{"formula": "CaSn2Bi2 (001) surface", "sg": "Cmcm", "case": "4.6 Å film", "xc": "DFT-PBEsol", "WF [eV]": 4.11}
{"formula": "Ca3Zn2Ge4 (010) surface", "sg": "C2/m", "case": "6.3 Å film", "xc": "optB88-vdW", "WF [eV]": 3.84}
{"formula": "Ni5AsTe2", "sg": "I4/mmm", "case": "freestanding sheet, 1 layer", "xc": "rVV10", "WF [eV]": 4.24}
{"formula": "Hf3Ni2Si4 (110) surface", "sg": "C2/m", "case": "10.7 Å film", "xc": "DFT-PBEsol", "WF [eV]": 3.84}
{"formula": "Ti3Fe2Pd (110) surface", "sg": "P4/mmm", "case": "10.1 Å film", "xc": "r2SCAN+rVV10", "WF [eV]": 4.43}
{"formula": "CoNi2Te2 (010) surface", "sg": "Ibam", "case": "10.4 Å film", "xc": "HISS", "WF [eV]": 4.82}
{"formula": "TaRh2 (010) surface", "sg": "Cmmm", "case": "11.9 Å film", "xc": "DFT-HSE06", "WF [eV]": 4.74}
{"formula": "Mg2IrSi2 (100) surface", "sg": "P4/mbm", "case": "12.4 Å film", "xc": "DFT-PBEsol", "WF [eV]": 4.17}